DFT results

At the DFT-PBEsol level, a (100) slab of rhombohedral NaAgF2 in R-3m, No. 166 (film 13.6 angstroms in thickness) shows a calculated minimum direct energy gap of 2.198 eV. At the HSE03+SOC level, a (10-11) slab of rhombohedral YScO3 in R-3, No. 148 (film 13.6 angstroms in thickness) shows a calculated minimum direct energy gap of 4.233 eV. Measurements on bulk SnO2 (rutile, P42/mnm) find a band gap of 3.5 eV. At the HSE06@PBE level, a (001) slab of cubic SnO2 in Fd-3m, No. 227 (film 6.7 angstroms in thickness) shows a calculated minimum direct energy gap of 2.692 eV. At the DFT-HSE06 level, a (110) slab of orthorhombic BaScAgS2Se in Cmcm, No. 63 (film 11.5 angstroms in thickness) shows a calculated minimum direct energy gap of 2.549 eV.